Calculated properties

Ru(0001), with a quarter layer of O in hcp hollows (2×2), band of the antisymmetric deformation of CH3 bonded to Ru (mixed with the antisymmetric deformation of CH3 bonded to In; 2 modes per cell) at the reacting site after the step InMe3 → InMe2* + Me*, 1.0 nm² cell by PBEsol (remark: not checked against measurements; another conformer than in r2SCAN+rVV10; the product may have lower forms) => out-of-plane IR intensity per cell 0.0 km/mol
amorphous In-Ga-Zn-O (In:Ga:Zn = 4:1:1), In atom (bonded to 5 O; to 6 O without the defect; 2.41 Å from the defect) at an O vacancy (charge 0; the missing O was bonded to 2 In, 1 Ga and 1 Zn; nearest metals Zn at 1.7 Å, Ga at 2.0 Å, In at 2.4 Å, In at 2.6 Å and Ga at 3.2 Å) by LAK on r²SCAN geometries (remark: such values missed their lab check, which had only other elements; a learned potential made the glass) => ¹¹⁵In quadrupolar coupling constant C_Q -158 MHz
the gas-phase dissociative ionization e⁻ + SnCl2(NEtMe) → SnCl(NEtMe)⁺ + Cl + 2 e⁻ by CCSD(T)//ωB97X-D3(BJ) (remark: not checked against measurements) => thermodynamic threshold energy at 0 K 10.02 eV
monoclinic HfO2 (P21/c), Os on Hf's site, charge 0, spin 1, about C1 symmetry, nucleus: Os with 6 O at 1.94 to 2.17 Å, part of the defect and with the most spin by PBEsol on HSE06 geometries (remark: transition-metal guests' couplings missed their lab check; much of the isotropic part may be the PAW potential's error; the PAW potential made test molecules' isotropic parts too large; the orbital term is left out, and may be large; the isotropic part lacks core polarization) => isotropic hyperfine parameter a of ¹⁸⁹Os -170 MHz
GeS2 with an amorphous structure, reaction Ge-S + HCl → Ge-Cl + H-S of one molecule with one Ge-S bond, at one 2.21 Å bond picked as typical, with the attacked Ge bonded to 4 S, and the leaving S to 2 Ge at an angle of 98° to the bond, at the transition state by r²SCAN+rVV10 (remark: a learned potential made the glass; leaves out any barrier to the bond's final parting) => imaginary normal-mode frequency with the remainder of the glass matrix immobilized 357 1/cm, Ge–S distance (attacked atom to leaving atom) 2.36 Å, Ge–Cl distance (attacked atom to the molecule's Cl) 2.69 Å, separation between the incoming molecule's Cl and the transferred H 1.82 Å, r(leaving S···transferred H) 1.45 Å
Al(CH3)3 adsorbed on Al-terminated RuAl(100) precovered with 11.2 CO per nm², 1.07 nm² cell by rev-vdW-DF2 (remark: this method missed its lab check on clean surfaces; it may split as it lands) => adsorbate binding energy (negative = attractive) -0.30 eV
reaction Mo(PhEt)2* → Mo(PhEt)* + PhEt* on Mo(110) precovered with 0.6 PhEt per nm², 1.75 nm² cell, PhEt: ethylbenzene by rev-vdW-DF2 (remark: this method missed its lab check on clean surfaces' barriers; the path may rise further; any barrier to entering the layer is left out; only an estimate, as no saddle converged) => TS energy vs. gas-phase reactant -1.09 eV
interstitial Ni in low-density vitreous SiO2, mean over cells' lowest sites by DD-PBE0 on r²SCAN geometries (remark: not checked against measurements; the glass is a bond-switching model) => (+2/+1) level relative to the valence band maximum 4.77 eV, (+1/-1) level relative to the valence band maximum 8.01 eV
bare α-quartz SiO2(0001) with a siloxane-bridged termination, band of the antisymmetric deformation of CH3 bonded to Si (6 modes per cell) at the reacting site after the step SiMe3(NMe2) → SiMe3* + NMe2*, 1.4 nm² cell by rev-vdW-DF2 (remark: such values missed their lab check in r2SCAN+rVV10; the product may have lower forms) => harmonic band position averaged over modes with intensities as weights 1409 1/cm
bare TiN(100), surface Ti atom (bonded to H and 5 N; level with the adsorbate-free surface's top heavy atom) beside reacted BuPO3H2 (split into C4H10O3P (on Ti) and H (on Ti)), coverage 0.56 per nm² by r²SCAN on r²SCAN+rVV10 geometries (remark: other products may be lower) => net Bader charge of the titanium atom in the ground state 1.88 e, q_Bader(Ti) with the core hole (hole charge included) 1.49 e
IrCl(CO)3 adsorbate on the IrAl(110) slab with mixed Al–Ir termination and a pre-existing adlayer of 5.9 CH3 units per nm², 1.02 nm² cell by r²SCAN+rVV10//rev-vdW-DF2 (remark: the same calculation in rev-vdW-DF2 missed its lab check on clean surfaces) => adsorbate binding energy (negative = attractive) -3.22 eV
H interstitial in 3:1:1 (In:Ga:Zn) amorphous In-Ga-Zn oxide by HSE06 + transition-state theory with r²SCAN prefactors (remark: a learned potential made the glass; the activation energy is too high, to judge by measurements) => sample-to-sample spread (σ) of the diffusion activation energy Ea, q = +1, over 100–400 °C 0.11 eV
hexagonal GaN, Fe_{Ga}-Li_{i} associate, charge +1, spin 5/2, about Cs symmetry, nucleus: Fe with 4 N at 1.96 to 1.99 Å, part of the defect and with the most spin by DD-PBE0 on HSE06 geometries => Voronoi spin population of the atom 4.073 electrons
gallium zinc oxide (amorphous, 1 Ga per 1 Zn), Zn atom (bonded to 4 O; 2.65 Å from the defect) at interstitial H (charge -1; as a hydroxyl; nearest metals Ga at 2.4 Å, Ga at 2.6 Å, Zn at 2.7 Å, Ga at 2.8 Å and Ga at 2.8 Å) by LAK on r²SCAN geometries (remark: such values missed their lab check; a learned potential made the glass; metals trap two of the electrons; the sign means little, as η is near 1) => ⁶⁷Zn C_Q -24.9 MHz
gaseous W(NH2)4Cl2 by ωB97X-D3(BJ) => μ_tot 6.18 D
aqueous-phase F⁻ attack that cleaves the Si–N bond of the SiN_x model cluster Si(NH2)3-NH2, 6 further explicit waters, etchant at 1 mol/L, associative path by ωB97M-V/SMD//B3LYP-D4 (remark: this method missed its lab check) => electronic energy of the reactant complex relative to the isolated reactants -45.4 kJ/mol, electronic energy of the first transition state (Si-F bond formation) relative to the separated reactants -21.7 kJ/mol, electronic energy of the first intermediate (adduct) relative to the separated reactants -34.4 kJ/mol, electronic energy change from the isolated reactants to transition state 2 (hydrogen transfer) -21.5 kJ/mol, E_elec rel. to isolated reactants (2nd intermediate, adduct) -48.2 kJ/mol, electronic energy of the third saddle point (Si-N breaking) relative to the separated-reactant limit -14.1 kJ/mol